formula	space group	method	ΔH_f [eV atom⁻¹]
hexagonal TmPdIn	P-62m, #189	DFT-r2SCAN	-0.9